First-principles data

SnGe5Si8 (R3m), neutral Sn-on-Ge antisite (site 1 of 5), 42-atom cell, from the pure elements
functional: DFT-HSE06
remark: doubtful: it includes the strain energy of another functional's geometry
formation enthalpy: 0.46 eV

Ca2La3Sn3 (P63/mcm), V_{Ca}× defect, relative to the pure elements, supercell of 32 atoms
functional: DFT-HSE06
remark: doubtful: it includes the strain energy of another functional's geometry
formation enthalpy: 1.64 eV

ordered FeS0.5Se0.5 (P4mm), V_{Fe}× defect, relative to the pure elements, supercell of 32 atoms
functional: rVV10
remark: doubtful
formation enthalpy: 0.35 eV

Fe2CoNi (Cm), V_{Ni}× defect, relative to the pure elements, supercell of 36 atoms
functional: r2SCAN+rVV10
remark: doubtful: it includes the strain energy of another functional's geometry
formation enthalpy: 1.78 eV

SrMgPt2Si2 (P-3m1), Mg_{i}× defect, relative to the pure elements, supercell of 54 atoms
functional: OFR2
remark: doubtful: it includes the strain energy of another functional's geometry
formation enthalpy: 2.09 eV

Pd3Al (P4/mbm), Al_{Pd}× defect (12-fold site), 32-site supercell, μ_Pd at the Pd-rich limit
functional: DFT-HSE06
remark: doubtful: it includes the strain energy of another functional's geometry
formation enthalpy: 2.05 eV

ordered In0.875Ga0.125Se0.875S0.125 (Pm), V_{In}× defect (site 6 of 7), relative to the pure elements, supercell of 32 atoms
functional: rVV10
formation enthalpy: 2.24 eV

InGaAl4Sb6 (Pm), Al_{In}× defect, relative to the pure elements, supercell of 48 atoms
functional: DFT (LDA)
remark: doubtful: it includes the strain energy of another functional's geometry
formation enthalpy: -0.13 eV

Mn2PtNi9 (Cmmm), N_{i}× defect, relative to the pure elements, supercell of 24 atoms
functional: DFT-PBEsol
formation enthalpy: -0.16 eV

Zr6BI12 (R-3), V_{Zr}× defect, relative to the pure elements, supercell of 38 atoms
functional: PET-OMAD-S (machine-learned potential)
formation enthalpy: 2.97 eV

Hf4SnSe10 (C2/m), V_{Se}× defect (site 3 of 5), relative to the pure elements, supercell of 30 atoms
functional: rev-vdW-DF2
remark: doubtful: it includes the strain energy of another functional's geometry
formation enthalpy: 2.66 eV

Tl3OAt (P63/mmc), H_{i}× defect, relative to the pure elements, supercell of 30 atoms
functional: DFT-PBEsol
formation enthalpy: 1.82 eV